Calculated properties

crystal, space group, system, method, remark, result, observed
manganese disulfide (MnS2), -, sheet, PBEsol, not the ground state, magnetic moment 0.9 μ_B/atom, -
ZrSSe, -, sheet, r²SCAN, doubtful, E_vac − E_CBM 5.2 eV, -
WSSe, -, "sheet, two monolayers stacked with a 180° twist, selenium above tungsten", LDA, doubtful, E_vac − E_CBM 4.8 eV, -
Mg2ZnCdTe4, P-4m2, 3 + 3 superlattice, PBEsol, -, directional harmonic mean hole mass ⟨1/mh*⟩⁻¹ 0.303 m₀, -
BaAl2Ga2, Cmm2, 2 + 2 superlattice, PBEsol, -, density 4.939 g/cm³; average nearest-neighbor distance 2.796 Å; cell length a 6.355 Å; unit-cell parameter b 10.94 Å; c-axis lattice parameter 6.395 Å; avg. distance from Al to its 4 NNs 2.673 Å, -
BiSbSe2Te, -, "sheet, two layers, turned 180°, Se over Te", HSEsol, doubtful, E_vac − E_VBM 5.7 eV, -
BiSbTe3, -, sheet, r2SCAN+D3(BJ), -, calculated min. direct gap 1.188 eV, -
α-titanium, -, -, PBE, -, electronic density of states near the Fermi level (within about 0.4 eV) 1.196 states/eV per atom, -
TaInSeS, "Pmm2, #25", superlattice with a 1 + 1 repeat, PBEsol, -, avg. distance from Se to its 3 NNs 2.570 Å, -
Bi2SeTe2, -, "sheet, parallel bilayer, Te-on-Se stacking", MACE-MPA-0+D3(BJ) (machine-learned potential), -, interlayer binding energy of the bilayer 0.447 J m-2, -
ordered Nb0.5Ta0.5Si2, "F222, #22", -, PBE, -, average volume per atom 15 Å³/atom, -
In2NaLiO2, "P4/mmm, #123", superlattice with a 1 + 1 repeat, LDA, "doubtful: the k-mesh, or the interpolation on it, may be too coarse", electronic density of states near the Fermi level (within about 0.4 eV) 0.215 states/eV per atom, -
lanthanum tantalate (LaTaO4), "C2/c, #15", -, PBE, -, avg. distance from La to its 8 NNs 2.520 Å, -
ordered Hg0.5Mg0.5Se, "P63mc, #186", -, r²SCAN, -, cell length a 4.297 Å; c-axis lattice parameter 13.96 Å; density 5.694 g/cm³; average nearest-neighbor distance 2.606 Å; avg. distance from Hg to its 4 NNs 2.669 Å, -
MoGeSi, "I4mm, #107", -, r2SCAN+rVV10, -, electronic density of states near the Fermi level (within about 0.4 eV) 0.129 states/eV per atom, -
In2GaAlAs4, "Pmm2, #25", -, GLLB-SC, -, directional harmonic mean hole mass ⟨1/mh*⟩⁻¹ 0.131 m₀, -
InGaAl2AsP2Sb, "Pm, #6", superlattice with a 2 + 2 repeat, PBEsol, doubtful: the gap is so narrow that the bands may be inverted, electron effective mass m* 0.13 m₀, -
MgCdZn2S3Te, "Pmm2, #25", superlattice with a 2 + 2 repeat, PBE, -, avg. distance from Mg to its 4 NNs 2.542 Å, -
Mn6ZnHgCN, "P4mm, #99", superlattice with a 1 + 1 repeat, PBEsol, doubtful: it includes the strain energy of another functional's geometry, ΔEf 0.0 eV per atom, -
A-type scandium oxide, -, -, B3LYP+D3(BJ)-ATM, -, calculated electronic band gap 5.4 eV, Sc2O3 (Ia-3): band gap = 5.9 eV (single crystal)
CuAuAgIn, "P4/mmm, #123", superlattice with a 1 + 1 repeat, PBE+D4, -, ΔEf 0.0 eV per atom, -
cadmium chloride (CdCl2), -, sheet, PET-OMAD-S+D3(BJ) (machine-learned potential), -, ΔEf -1.1 eV per atom, -
iridium oxide (IrO2), -, "sheet, bilayer, parallel stacking, O above subsurface O", r2SCAN+D3(BJ), -, cell length a 3.126 Å; average nearest-neighbor distance 2.018 Å; thickness t measured between outermost atomic centres 6.000 Å; center-to-center interlayer distance 4.189 Å, -
ordered Ba0.5Sr0.5O2, "Pmmn, #59", superlattice with a 2 + 2 repeat, SevenNet-0 (machine-learned potential), -, average volume per atom 16 Å³/atom, -
platinum diselenide (PtSe2), -, "sheet, 2L, θ = 180°, Se aligned over a deeper Se atom", HSE06@PBE, doubtful, E_vac − E_CBM 4.3 eV, -
MnFeS2O8, "C2/m, #12", superlattice with a 1 + 1 repeat, MACE-MPA-0 (machine-learned potential), -, elastic Debye temperature θD 421.8 K, -
Sc2In2AlGaN6, "Pmm2, #25", superlattice with a 1 + 1 repeat, PBE, -, avg. distance from Ga to its 6 NNs 2.199 Å, -
Cd2SeSO8, "Amm2, #38", superlattice with a 1 + 1 repeat, rSCAN, -, directional harmonic mean hole mass ⟨1/mh*⟩⁻¹ 1.738 m₀, -
MoS2, -, "sheet, two layers, parallel, S over a hollow", LDA, doubtful, E_vac − E_VBM 5.6 eV, -
GeBiSbS4, -, "sheet, parallel bilayer, S-on-Ge stacking", rev-vdW-DF2, doubtful, E_vac − EF 6.3 eV, -
Cd3SSeTe, Cm, -, PBE, -, avg. distance from Cd to its 4 NNs 2.709 Å, -
NaAgO, "P-42m, #111", superlattice with a 2 + 2 repeat, r²SCAN, -, electron effective mass m* 0.46 m₀, -